La2Pd2S5 (space group P21/m)
functional: r2SCAN+rVV10
net magnetic moment μ: 0.00 μ_B/atom